DFT results

Q: What does r2SCAN meta-GGA give for Sr5Si3 in I4/mcm, tetragonal?
A: The elastic constant (C11) is 67.1 GPa, the elastic constant (C12) is 16.3 GPa, the elastic constant (C13) is 22.2 GPa, the elastic constant (C33) is 51.4 GPa, the elastic constant (C44) is 24.2 GPa and the elastic constant (C66) is 32.1 GPa.

Task: estimate the r2SCAN meta-GGA result for PtCo5Sc6 in Cmmm, orthorhombic.
Answer: elastic constant (C11) 196 GPa, elastic constant (C12) 66.0 GPa, elastic constant (C13) 63.0 GPa, elastic constant (C22) 195 GPa, elastic constant (C23) 62.4 GPa and elastic constant (C33) 201 GPa

Q: What does r2SCAN meta-GGA give for LiAl(CN2)2 in Pbcn?
A: The elastic constant (C11) is 474 GPa, the elastic constant (C12) is 73.9 GPa, the elastic constant (C13) is 49.2 GPa, the elastic constant (C22) is 119 GPa, the elastic constant (C23) is 46.7 GPa and the elastic constant (C33) is 161 GPa.

Q: What does r2SCAN meta-GGA give for Ag6(TeO6)(O2) in R-3?
A: The elastic constant (C15) is 4.5 GPa.